[PET-MAD-S 1.6 (machine-learned potential)] Gd2Co7-type Ni7La2, +2% equibiaxial strain in (0001), other strain components zero: strain energy E_s = 10.15 meV per atom, half-trace of the in-plane stress tensor (compression negative) = 5.355 GPa
[GGA-PBE] SnGe [Pmm2], -1% uniaxial strain parallel to [010]: strain energy E_s = 0.703 meV per atom, applied uniaxial stress (σ > 0 for tension) = -0.729 GPa
[MACE-MPA-0 (machine-learned potential)] SnSi2O6 [C222], -0.8% (001) biaxial strain: strain energy E_s = 0.600 meV per atom, half-trace of the in-plane stress tensor (compression negative) = -0.726 GPa
[GGA-PBEsol] SnZnTi6 [P-6m2], -1% (11-20) biaxial strain: strain energy E_s = 2.379 meV per atom, half-trace of the in-plane stress tensor (compression negative) = -2.021 GPa
[PBE+D3(BJ)] HgO [P3221], +1.5% uniaxial strain along [1-100], other dimensions held: strain energy E_s = 0.410 meV per atom, applied uniaxial stress (σ > 0 for tension) = 0.702 GPa
[GGA-PBE] ZnHg2S2Se [P3m1], -3% uniaxial strain parallel to [1-100]: strain energy E_s = 3.165 meV per atom, applied uniaxial stress (σ > 0 for tension) = -1.316 GPa
[PET-MAD-S 1.6 (machine-learned potential)] In7P4As3 [Cm], +2.4% equibiaxial strain in (001), other strain components zero: strain energy E_s = 13.06 meV per atom, half-trace of the in-plane stress tensor (compression negative) = 3.125 GPa
[GGA-PBE] TiSi2C3 [I-4m2], +2% equibiaxial strain in (001), other strain components zero: strain energy E_s = 12.00 meV per atom, half-trace of the in-plane stress tensor (compression negative) = 8.093 GPa
[PET-OMAD-S (machine-learned potential)] Hf2ZrTiO8 [P-42m], +0.75% uniaxial strain along [100]: strain energy E_s = 0.559 meV per atom, applied uniaxial stress (σ > 0 for tension) = 2.117 GPa
[GGA-PBE] Al2AsSb [R3m], -2% (11-20) biaxial strain: strain energy E_s = 8.413 meV per atom, half-trace of the in-plane stress tensor (compression negative) = -2.483 GPa
[PET-OMat-S (machine-learned potential)] AlPtMo6 [Pm-3], -1.6% (110) biaxial strain: strain energy E_s = 9.172 meV per atom, half-trace of the in-plane stress tensor (compression negative) = -5.990 GPa
[GFN1-xTB (tight binding)] Al2GaBP4 [Pm], +1% (001) biaxial strain: strain energy E_s = 1.437 meV per atom, half-trace of the in-plane stress tensor (compression negative) = 1.196 GPa
[PET-OMAD-S (machine-learned potential)] Sb4SeTe5 [C2/m], -1.5% uniaxial strain along [100]: strain energy E_s = 0.569 meV per atom, applied uniaxial stress (σ > 0 for tension) = -0.399 GPa
[GFN1-xTB (tight binding)] SiGe3 [P-4m2], +1.2% (001) biaxial strain: strain energy E_s = 2.316 meV per atom, half-trace of the in-plane stress tensor (compression negative) = 1.272 GPa
[PBE+D3] ceria (CeO2) [Fm-3m], +1% (111) biaxial strain: strain energy E_s = 1.682 meV per atom, half-trace of the in-plane stress tensor (compression negative) = 1.939 GPa
[MACE-MPA-0 (machine-learned potential)] CuCo [R-3m], +1.5% axial strain along [11-20] at fixed cross-section: strain energy E_s = 2.536 meV per atom, applied uniaxial stress (σ > 0 for tension) = 4.587 GPa